Computed values

With rev-vdW-DF2, we obtain for the (011) orthorhombic Rh2Si surface [Pnma, no. 62] (outer planes as cut: Si2/Si2/Rh2/Rh2 at depths of 0.0/1.0/1.1/2.1 Å, axes: 5.5 × 3.9 × 7.4 Å) (remark: not checked against measurements) a WF of 4.90 eV.

With r2SCAN+rVV10 on rescaled PBEsol geometries, we obtain for the (7 -1 1) surface of Rh [Fm-3m] (unreconstructed, vicinal to (100)) (remark: not checked against measurements) a WF of 5.02 eV.

With RPBE//rev-vdW-DF2, we obtain for the (110) surface of Ni2Si [Pnma] (outer planes as cut: Si/Ni/Ni/Ni at depths of 0.0/0.1/0.5/0.8 Å, axes: 5.0 × 3.7 × 7.0 Å) (remark: not checked against measurements) a WF of 4.70 eV. Experimentally, Ni2Si (Pnma) has a work function of 4.94 eV.

With r2SCAN+rVV10//rev-vdW-DF2, we obtain for the (0001) hexagonal WAl5 surface [P6322, no. 182] (outer planes as cut: Al3/Al2W/Al3/Al2W at depths of 0.0/2.2/4.4/6.6 Å) (remark: not checked against measurements) a WF of 4.41 eV.